Compound & Space group & Theory & Remark & Result \\
\hline
ZrTaVIr₃Sn₂Bi & Cm & DFT (r2SCAN) & - & G-modulus 66 GPa; E-modulus 175 GPa \\
SrNb₃Br₉ & P1̄ & DFT (r2SCAN) & - & calculated density 4.45 g cm⁻³; decomposition energy ΔE_d (compound minus competing phases) 30 meV atom⁻¹; cohesive energy of the solid 3.91 eV/atom \\
NdCu₁₆Zn₇AlGe₇S₃₂ & Cm & B3LYP & 4f moments left out & net spin moment 0.00 μB per atom \\
CsMgScSe₂S & Cmcm & hybrid DFT (HSE06) & - & theoretical electronic band gap 2.92 eV \\